Computed values

According to GGA-PBEsol, CHf8N (space group Fm-3m, cubic) has a Poisson's ratio (Hill average) of 0.273, a longitudinal speed of sound in a polycrystal of 4.425 km/s, a transverse speed of sound in a polycrystal of 2.473 km/s and an elastic Debye temperature of 312.5 K.

According to vdW-DF2, Ga3LaPt (space group I4mm, tetragonal) has a formation energy of -0.7 eV per atom.

According to HISS+SOC, CuNbRh2 (space group Fm-3m, cubic) has a volume of 14 Å³ per atom.

At the PBE0 level, GeSi4Sn (space group I-4m2, tetragonal) shows a calculated smallest direct gap of 1.539 eV.